DFT results

SnHf2S4Se2 (P3m1), pressure: 0.5 GPa by OFR2 → directionally averaged hole effective mass (harmonic mean) 0.332 m₀